{"compound": "monoclinic MoWPt4Co2", "space_group": "C2/m", "system": "2 + 2 superlattice", "method": "SOGGA11", "remark": "doubtful: it includes the strain energy of another functional's geometry", "heat of formation [eV per atom]": -0.24}
{"compound": "monoclinic SrSbO2Br", "space_group": "P2_1/m", "method": "hybrid DFT (HSE06)", "heat of formation [eV per atom]": -2.08}